First-principles data

rubidium fluorosulfite (RbSO₂F) (P2₁/m, no. 11), element: F, hole: whole; r²SCAN, with a whole hole; first inflection point of the F K-edge with a full core hole 685.0 eV; position of the first F K-edge XANES peak (full core hole) 685.4 eV; σ_abs at the first F K-edge XAS peak (FCH) 0.582 Mb; F K-edge XANES main peak position with a full core hole 685.4 eV